Calculated properties

Formula & Symmetry & System & Method & Remark & Result \\
\hline
HfTiVSe6 & - & neutral missing Se atom (Va_Se) (next to 1 Hf and 2 Ti) in a sheet, 27-atom cell, from the pure elements & PBEsol & - & ΔE_f 1.70 eV \\
tetragonal Hf2TaIr & #123 & Pt replacing Ir (PtIr), 1 in 8 & r2SCAN & - & ΔE_sub -0.23 eV \\
Cr2Se2ClI & Pmm2 & S substituting for I, 1 in 4 & r2SCAN+rVV10 & - & total magnetic moment per cell 23 μ_B; maximum local spin moment 3.009 μ_B \\
tetragonal Zr4Zn3Al & #123 & - & SevenNet-l3i5 (machine-learned potential) & - & ΔH_f -0.34 eV/atom \\
tetragonal SrNi2Si2N & #139 & (100) face, 3.8 Å film & PBEsol & - & WF 3.75 eV \\
Rh3PtGa2 & P2/m & - & PBEsol & - & density of states within about 0.4 eV of the Fermi energy 0.696 states/eV per atom \\
tetragonal InCr4NiSe8 & #119 & - & PBEsol & doubtful & density of states within about 0.4 eV of the Fermi energy 0.413 states/eV per atom; spin polarization near the Fermi level 67.64 %; maximum local spin moment 2.843 μ_B \\
orthorhombic ordered Si0.75Ge0.25C & #38 & - & r2SCAN & - & average distance between Ge and its 4 nearest neighbours 1.957 Å \\
LuCuAs2 & P4/nmm & (100) surface, 7.6 Å film & r2SCAN & - & WF 4.18 eV \\
tetragonal ZrMoAl6 & #123 & Hf replacing Zr (HfZr), 1 in 4 & BLYP & - & density of states within about 0.4 eV of the Fermi energy 0.394 states/eV per atom \\
VPd3Au12 & P4/mmm & neutral V interstitial, 32-atom cell, from the pure elements & r2SCAN & doubtful: the pseudopotential, basis or grid may have caused an error & ΔE_f 2.69 eV \\
TaW2Mo & Imm2 & (010) surface, 4.5 Å film & HSE06 & - & density of states within about 0.2 eV of the Fermi energy 0.783 states/eV per atom \\